compound  symmetry  method  bulk modulus [GPa]
K4W2OCl10  I4/mmm  r2SCAN+U+rVV10  20